Simulation summary

We ran rev-vdW-DF2 on CHCHCCHO* dissociation to CHCHCCO* + H* at the (10$\bar{1}$5) surface of ruthenium (remark: this method missed its lab check) and found that its activation energy from the adsorbed reactant is 0.73 eV.
When SiI(CH$_{3}$)$_{3}$* dissociation to Si(CH$_{3}$)$_{3}$* + I* at the (110) surface of molybdenum is calculated with r2SCAN+rVV10//rev-vdW-DF2 (remark: the same calculation in rev-vdW-DF2 missed its lab check), the activation energy from the adsorbed reactant is 0.13 eV and the E$_{TS}$ − E(gas-phase reactant) is -1.12 eV.